Simulation summary

According to HSE06-D3(BJ)//r2SCAN+rVV10 with a ωB97M-V cluster correction, the reaction O-H* + O-SnI3* → (O)2SnI2* + HI (later ligand exchange; following O-H* + SnI4 → O-SnI3* + HI; the grafted Sn is bonded to one O of the surface) on amorphous SiO$_2$ with 4.1 × 10¹⁴ OH groups/cm² (calculated in a cell of 1.45 square nanometers) (remark: r2SCAN+rVV10 missed its lab check on barriers; one patch of a glass that a learned potential made) has an activation barrier of 1.67 eV and a reverse barrier (from the adsorbed products) of 0.60 eV.